Computed values

crystal; symmetry; theory; result
CuMn(SeO4)2; C2/m; hybrid DFT (HSE06); theoretical minimum direct band gap 3.25 eV
monoclinic NaGe (sodium germanide); P2₁/c; hybrid DFT (HSE06); "theoretical minimum direct band gap 1.24 eV; theoretical SOC-corrected band gap 1.24 eV"
hexagonal F₆GdY; P6̄; hybrid DFT (HSE06); theoretical minimum direct band gap 10.01 eV
monoclinic Br₆Ge₂V; C2/m; hybrid DFT (HSE06); theoretical minimum direct band gap 2.63 eV